Simulation summary

## bixbyite diindium trioxide, substitutional Os impurity at the In site (OsIn), charge +2, spin 3/2, on the In site with 6 O at a mean 2.18 Å, about S6 symmetry, nucleus: In with 6 O at 2.10 to 2.33 Å, 3.37 Å from the atom with the most spin, mean of 6 alike
DD-PBE0 on HSE06 geometries results
e²Qq/h of ¹¹⁵In: 178 MHz
net spin within the atom's Voronoi cell: 0.012 electrons

## rutile tin(IV) oxide (space group P4$_2$/mnm), In–In complex (InSn–InSn), charge +1, spin 3/2, about C1 symmetry, nucleus: In with 6 O at 2.06 to 2.29 Å, part of the defect, 2.22 Å from the atom with the most spin
DD-PBE0 on HSE06 geometries results
remark: a lower, rearranged state exists; a state with opposed spins is lower; the ground state is unsure
e²Qq/h of ¹¹⁵In: 162 MHz
net spin within the atom's Voronoi cell: -0.008 electrons

## InGaZnO$_4$ (indium gallium zinc oxide) (space group P2/m), Sn–Zn complex (SnGa–ZnGa), Ga and Zn ordered in rows, charge +1, spin 1/2, about C1 symmetry, nucleus: In with 6 O at 2.15 to 2.23 Å, 4.64 Å from the atom with the most spin
r²SCAN on HSE06 geometries results
e²Qq/h of ¹¹⁵In: 176 MHz
net spin within the atom's Voronoi cell: -0.001 electrons